formula; space group; system; theory; remark; result
single Mo atom adsorbed on monolayer 1T-SnS2; -; -; r2SCAN+rVV10; -; "adatom z coordinate at its ground-state site, with the clean surface's topmost atom at z = 0 -0.12 angstrom; magnitude of the adatom's Hirshfeld magnetic moment (spin only) at the lowest-energy site 0.00 μ_B"
hydroxylated α-cristobalite SiO2(101) (single silanols, 4.9 OH/nm²); -; gain peak (mostly the antisymmetric deformation of CH3 bonded to O) in the infrared difference spectrum (after less before, reacting groups only, field normal to the surface, 20 cm-1 line width) of the step O-HfCl3* + MeOH → O-HfCl2(OMe)* + HCl (earlier: HfCl4 binds at O-H and loses Cl as HCl), 1.6 nm² per periodic cell; r2SCAN+rVV10; "not checked against measurements; the product may have lower forms"; ΔIIR gained per cell (equal-height single line) 5.5 km/mol
adsorbed F atom on suspended monolayer MoS2 (2H phase) under 2% biaxial compression; -; -; r2SCAN+rVV10+SOC; such values missed their lab check; "charge-state transition level (+/0) referenced to the VBM 0.43 eV; charge-state transition level (+/0) under the CBM 1.49 eV; absolute (+1/0) transition level (vacuum level = 0) -5.60 eV; charge-state transition level (0/-) referenced to the VBM 1.05 eV; charge-state transition level (0/-) under the CBM 0.87 eV; absolute (0/-1) transition level (vacuum level = 0) -4.98 eV"
amorphous In-Zn oxide (In:Zn = 1:3); -; "12 O atoms (those within 4 Å of the defect) at an O vacancy (charge +2; the missing O was bonded to 1 In and 3 Zn; nearest metals Zn at 2.3 Å, Zn at 2.3 Å, Zn at 2.5 Å, In at 2.5 Å and Zn at 3.1 Å)"; r2SCAN; "not checked against measurements; a learned potential made the glass; includes a lasting rearrangement of the glass; without the cell's charged background, about 0.2 eV higher per unit of positive charge"; mean O 1s ΔBE (initial state, same atoms, defective minus defect-free) 0.14 eV
indium gallium oxide (amorphous, 1 In per 2 Ga); -; "Ga atom (bonded to 4 O; 3.54 Å from the defect) at interstitial H (charge -1; as H on metal; nearest metals In at 1.8 Å, In at 2.0 Å, Ga at 2.7 Å, Ga at 2.9 Å and Ga at 3.0 Å)"; r2SCAN; "not checked against measurements; a learned potential made the glass; usually not the lowest form at this charge; without the cell's charged background, about 0.2 eV higher per unit of positive charge; with the core hole its sign may differ"; "initial-state Ga 1s core-level binding energy shift relative to the Ga average in the defect-free film -0.28 eV; initial-state gallium 1s core-electron binding energy minus that of the same atom without the defect -0.20 eV"
adsorbate-free Pt (111) facet; -; "N atom (in H3NSi3; bonded to 3 Si, and to Pt of the surface) of reacted trisilylamine (split into H3NSi3 (on Pt) and 6 × H (on Pt)), at a coverage of 0.94/nm²"; r2SCAN+rVV10; other products may be lower; "N-Si bond distance 1.80 angstrom; d(N–Pt_surf) 2.37 angstrom; vertical position with respect to the top non-H surface atom prior to adsorption 2.2 angstrom"
gallium zinc oxide (amorphous, 2 Ga per 1 Zn); -; "O atom (bonded to 2 Ga and 1 Zn; 3.21 Å from the defect) at an O vacancy (charge 0; the missing O was bonded to 2 Ga and 1 Zn; nearest metals Ga at 1.4 Å, Ga at 1.6 Å, Zn at 2.4 Å, Ga at 3.1 Å and Ga at 3.3 Å)"; HSE06 on r2SCAN geometries; "such values missed their lab check; a learned potential made the glass"; ¹⁷O quadrupole coupling constant (C_Q) 4.26 MHz
clean SrO-terminated tetragonal SrTiO3(001) surface after substitution of 7.4 O nm⁻² by 2 Cl each; -; reaction O(surface) + 2 HCl(g) → 2 Cl(surface) + H2O(g), 1.21 nm² slab cell; HSE06//r2SCAN+rVV10; "not checked against measurements; a rebuilt layer, which a real surface needn't reach"; "mean reaction energy between zero coverage and this coverage -1.99 eV; coverage-averaged reaction energy, 5.0 nm⁻² → this coverage -1.13 eV"
the reaction Mo((CH3)3CN)2(N(CH3)2)2* → Mo((CH3)3CN)2(N(CH3)2)* + N(CH3)2* on Mo(321) precovered with 5.4 CO per nm²; -; 1.67 nm² cell; rev-vdW-DF2; the barrier may be far too high, as the path may not begin at the reactant's lowest pose; "transition-state Mo–N bond length for the bond being broken 2.73 angstrom; transition-state imaginary-mode wavenumber with immobile slab atoms, sign dropped 41 1/cm; transition-state net Bader charge of the adsorbate -1.62 e; ΔE_ZPE‡ for the forward reaction -0.04 eV"
the aqueous oxidation of the Si-Si bond of SiH2(OH)-SiH3 (a cluster model of silicon) by H2O2 with HCl; -; 3 further explicit waters, etchant at 1 mol/L, its parts already together, multistep oxidation; ωB97M-V/C-PCM//B3LYP-D4; this method missed its lab check; "relative Gibbs energy of the pre-reactive complex (25 °C, separated reactants as zero) 20.1 kJ/mol; free energy of TS1 (Si–O formation with H transfer) relative to the isolated reactants at 25 °C 31.7 kJ/mol; ΔG(INT1, adduct) at 25 °C relative to separated reactants 27.1 kJ/mol; Gibbs free energy of the second intermediate (adduct) relative to the separated reactants at 25 °C 40.5 kJ/mol; Gibbs energy of the third transition state relative to the separated reactants (2 Si-O bonds form, Si-Si breaks, O-O breaks and H transfer, 25 °C) 91.2 kJ/mol; Gibbs energy ΔG of the post-reactive complex relative to the reactants at infinite separation (25 °C) -535.0 kJ/mol"
pristine MgO (100) facet; -; "C atom (bonded to 2 H, O and C; one of 4 alike) of intact adsorbed Si(OEt)4, at a coverage of 0.71/nm²"; r2SCAN ΔSCF on r2SCAN+rVV10 geometries; not checked against measurements; "shift in C 1s binding energy relative to C bonded to 2 H, O and C in gas-phase Si(OEt)4 (TEOS) -1.02 eV; initial-state part of the C 1s shift (relative to C bonded to 2 H, O and C in gaseous Si(OEt)4) -0.03 eV; final-state (screening) part of the C 1s shift (relative to C bonded to 2 H, O and C in gaseous Si(OEt)4) -0.99 eV"
Si on Hf's site near the interface of monoclinic HfO2(001) on amorphous SiO2; -; 0.4 Å into the monoclinic HfO2 from interface 2, at a site bonded to 7 O; TASK; "one site in one model; a metastable level in HSE06; includes a wider rearrangement of the stack; not converged with the cell's size; the same calculation in HSE06 missed its lab check"; (-1/-2) charge transition level above the VBM of monoclinic HfO2 5.21 eV
reaction Al(CH3)2Cl* → Al(CH3)Cl* + CH3* on Al-terminated γ-TiAl(110) precovered with 4.4 N(CH3)2 per nm²; -; slab cell with a surface area of 1.37 nm²; r2SCAN+rVV10//rev-vdW-DF2; "the same calculation in rev-vdW-DF2 missed its lab check on clean surfaces' barriers; the slab's lower magnetic state isn't used; it binds differently on the clean surface"; transition-state destabilization relative to the clean surface, both energies referenced to the gas (positive = less stable) 1.62 eV
B+Lu co-substituted rocksalt AlN (cation-site fractions: 4.17% B, 4.17% Lu); -; fully relaxed, single Al44B2Lu2N48 SQS; LDA; the same calculation in r2SCAN+rVV10 missed its lab check; total energy relative to the wurtzite structure 244.4 meV per formula unit
antiparallel MgBr2/HfSe2 heterobilayer with AbC AcB stacking (MgBr2 on top); -; stacking listed bottom to top, anions in uppercase, layers strained to a common in-plane lattice constant; optB86b-vdW; "not checked against measurements; sensitive to the choice of valence shells"; interlayer spacing d (between the facing atomic planes) 3.195 angstrom
zircon (ZrSiO4); -; nitrogen-on-oxygen substitution adjacent to a lanthanum-on-zirconium substitution, charge 0, spin 1, about Cs symmetry, nucleus: O with 1 Si at 1.60 Å and 2 Zr at 2.14 to 2.27 Å, 2.69 Å from the atom with the most spin, mean of 2 alike; HSE06; "the ground state is unsure; the sign means little, as η is near 1"; "nuclear quadrupole coupling constant of ¹⁷O 2.44 MHz; EFG asymmetry parameter η 0.96"
InAl3P4; P-43m; interstitial gold, alloy with an ordered atomic arrangement; DD-RSH-CAM; -; "distance between Au and its nearest neighbor P in the +1 charge state 2.31 angstrom; distance between Au and its nearest neighbor P in the 0 charge state 2.30 angstrom; distance between Au and its nearest neighbor P in the -1 charge state 2.32 angstrom"
amorphous In-Ga-Zn oxide (In:Ga:Zn = 2:1:3); -; "Zn atom (bonded to 3 O; 3.68 Å from the defect) at an O vacancy holding one H (charge -1; as H on metal; the missing O was bonded to 3 In and 1 Zn; nearest metals In at 2.0 Å, In at 2.1 Å, Zn at 2.4 Å, Zn at 3.2 Å and Zn at 3.2 Å)"; HSE06 on r2SCAN geometries; "such values missed their lab check; a learned potential made the glass; it may ionize in a larger cell; metals trap two of the electrons, and in HSE06 such forms are almost never as stable as charge +1; includes a lasting rearrangement of the glass"; ⁶⁷Zn quadrupolar coupling constant C_Q -18.4 MHz
MgZnSe2; P-4m2; tin-on-selenium substitution, alloy with an ordered atomic arrangement; r2SCAN+rVV10; this charge state isn't settled; "distance between Sn and its nearest neighbor Se in the +4 charge state 2.79 angstrom; Sn displacement from the ideal lattice site, charge state +4 1.80 angstrom; distance between Sn and its nearest neighbor Se in the +3 charge state 2.78 angstrom; Sn displacement from the ideal lattice site, charge state +3 1.40 angstrom; distance between Sn and its nearest neighbor Zn in the +1 charge state 2.57 angstrom; Sn displacement from the ideal lattice site, charge state +1 0.54 angstrom"
O3 on Ir(211) in the presence of preadsorbed Cp (1.6 × 10¹⁴ cm⁻²); -; slab cell with a surface area of 1.82 nm²; rev-vdW-DF2; "this method missed its lab check on clean surfaces; includes a transfer of charge that depends on the cell, and is probably overstated; an adsorbed state may be short-lived; only a state on top of the layer, and a chemisorbed one may have been missed; it may split as it lands"; E_ads (negative if bound) -0.77 eV
amorphous Ga-Zn oxide (Ga:Zn = 1:5); -; hydroxyl's O at interstitial H (charge +1); LAK ΔSCF on r2SCAN geometries; "a learned potential made the glass; some sites include a lasting rearrangement of the glass"; 1σ spread of the O 1s core-level binding-energy shift over 28 sites 0.43 eV
vacant O site with H introduced at the defect near the boundary between HfO2 and (001)-oriented Si; -; d = 6.5 Å from interface 1 (upper Si(001)/a-HfO2 interface) into amorphous HfO2; r2SCAN; "one site in one model; not checked against measurements"; EB for H relative to H_i 6.9 Å into a-HfO2 (EF at Si CBM, EB > 0 bound) 1.75 eV
reaction Co(Me-amd)2* → Co(Me-amd)* + Me-amd* on Si-terminated CoSi2(111) precovered with 8.1 H per nm²; -; 1.49 nm² cell, Me-amd: N,N'-dimethylacetamidinate; optB88-vdW//rev-vdW-DF2; "the same calculation in rev-vdW-DF2 missed its lab check on clean surfaces' barriers; it may split as it lands; the layer has a lower arrangement that the search missed; the saddle has no imaginary mode on a rigid slab"; activation energy (Ea) relative to the adsorbed reactant state 0.57 eV
W2C; P-31m; dissolved Cr, rich limits set by the pure elements or spontaneous vacancies, ignoring other compounds; r2SCAN; not checked against measurements; "equilibrium Ea for interstitial diffusion from the ground-state site, W-rich 5.54 eV; equilibrium Ea for interstitial diffusion from the ground-state site, C-rich 5.58 eV"